Calculated properties

Crystal & Space group & Case & Method & Result \\
\hline
Cl1 Hg1 Tl1 (1 0 0) & #129 & 8.7 Å thin film & TASK & E$_{vac}$ − E$_{VBM}$ 5.5 eV \\
Au1 Ba2 Ge3 In4 & #115 & Hg incorporated on the In sublattice (site 3 of 3), 12.5% Hg doping & DFT-LDA & electronic DOS in a window of about ±0.4 eV centered on the Fermi energy 0.421 states/eV per atom \\
MoCoNi2 & Cmcm & - & HSE06 hybrid DFT & theoretical energy gap 0.0 eV \\
N1 O1 Sc2 & #166 & Lu incorporated on the Sc sublattice, on 1 of 26 sublattice sites & r2SCAN meta-GGA & electronic DOS in a window of about ±0.4 eV centered on the Fermi energy 0.258 states/eV per atom \\